Simulation summary

| Compound | System | Theory | Remark | Result |
|---|---|---|---|---|
| a free-standing (111) film of 3 cation layers cut from polar orthorhombic (Pca21) Hf0.5Zr0.5O2 | polar axis c, Hf and Zr in alternate planes, with 4 H2O taken up on each face and 1 × (H⁺ taken off on the positive face and H⁺ added on the negative face) per 45 Å² cell | r2SCAN+rVV10 | not checked against measurements; some molecules are loosely bound and turn easily; sensitive to the arrangement of H; the k-mesh can miss a band edge | electron affinity from the bulk CBM at the positive polar surface 1.68 eV; electron affinity E_vac − E_C (bulk E_C, surface with negative bound polarization charge) 0.83 eV |
| a free-standing (100) film of 6 cation layers cut from antipolar orthorhombic (Pbca) ZrO2 | indexed on a 10.1 × 5.3 × 5.1 Å cell, at -1.5% biaxial strain, bare | one-shot HSE06 on r2SCAN+rVV10 orbitals and geometries | not checked against measurements; the k-mesh can miss a band edge | electron affinity E_vac − E_C (bulk E_C, avg. of both faces) 2.81 eV |
| a free-standing (011) film of 8 cation layers cut from monoclinic (P21/c) HfO2 | with 3 H2O taken up on each face per 37 Å² cell | r2SCAN+rVV10 | not checked against measurements; sensitive to the arrangement of H; the k-mesh can miss a band edge | electron affinity E_vac − E_C (bulk E_C, avg. of both faces) 1.34 eV |
| free-standing TiO2(100) (α-PbO2-type parent phase, Pbcn, No. 60, thickness of 5 cation layers) | Miller indices referred to a 4.5 × 5.5 × 4.9 Å cell, clean surface | HSE06 on r2SCAN+rVV10 geometries | not checked against measurements; the k-mesh can miss a band edge | electron affinity E_vac − E_C (bulk E_C, avg. of both faces) 4.74 eV |
| a free-standing (10-10) film of 5 cation layers cut from wurtzite (P63mc) AlN | bare | one-shot HSE06 on r2SCAN+rVV10 orbitals and geometries | not checked against measurements; the k-mesh can miss a band edge | electron affinity E_vac − E_C (bulk E_C, avg. of both faces) 1.37 eV |
| free-standing rock-salt (Fm-3m) MgO(100) slab with 8 cation layers | 2 by 2 cell, top and bottom faces each with 2 × (O removed, NH put in its place) per 35 Å² cell | one-shot HSE06 on r2SCAN+rVV10 orbitals and geometries | not checked against measurements; sensitive to the arrangement of H; the k-mesh can miss a band edge | electron affinity E_vac − E_C (bulk E_C, avg. of both faces) -0.61 eV |
| free-standing α-Al2O3 in the corundum structure (R-3c, (11-20) slab, thickness = 6 cation layers) | top and bottom surfaces each with 4 H2O added per 36 Å², Miller indices of the 4.8 × 4.8 × 13.0 Å cell | r2SCAN+rVV10 | not checked against measurements; some molecules are loosely bound and turn easily; sensitive to the arrangement of H; the k-mesh can miss a band edge | electron affinity χ referenced to the bulk CBM on the side with the higher vacuum level -0.35 eV; E_vac − E_CBM(bulk) at the face with the lower vacuum level -0.87 eV |
| (001)-oriented freestanding β-Ga2O3 (C2/m) film 8 cation layers thick | Miller indices referred to a 12.2 × 3.0 × 5.8 Å cell, clean surface | r2SCAN+rVV10 | not checked against measurements; the k-mesh can miss a band edge | electron affinity E_vac − E_C (bulk E_C, avg. of both faces) 6.76 eV |
| free-standing (01-11) film of 6 cation layers cut from hexagonal (P-3m1) La2O3 | indexing cell: 3.9 × 3.9 × 6.1 Å, in-plane lattice: relaxed, reference area: as cut, surfaces: bare | HSE06 on r2SCAN+rVV10 geometries | not checked against measurements; the k-mesh can miss a band edge | electron affinity E_vac − E_C (bulk E_C, avg. of both faces) 0.57 eV |
| isolated ZnO(11-20) slab of 10 cation planes built from the P6_3mc wurtzite phase | after adsorption of 2 H2O per 29 Å² on each of the two surfaces | r2SCAN+rVV10 | not checked against measurements; sensitive to the arrangement of H; the k-mesh can miss a band edge | electron affinity χ referenced to the bulk CBM on the side with the higher vacuum level 4.51 eV; E_vac − E_CBM(bulk) at the face with the lower vacuum level 4.49 eV |
| unsupported 6-cation-layer slab model of the rutile (P42/mnm) SnO2 (101) surface | after adsorption of 1 NH3 per 27 Å² on each of the two surfaces | one-shot HSE06 on r2SCAN+rVV10 orbitals and geometries | not checked against measurements; sensitive to the arrangement of H; a one-shot gap may be too wide; the k-mesh can miss a band edge | mean of the top- and bottom-surface EAs 3.20 eV; theoretical E_gap (counting any surface states) 2.78 eV |
| free-standing fluorite-type CeO2 (Fm-3m) nanosheet with (100) faces and 6 cation layers | unpassivated | r2SCAN+rVV10 | not checked against measurements; the k-mesh can miss a band edge | electron affinity E_vac − E_C (bulk E_C, avg. of both faces) 5.38 eV |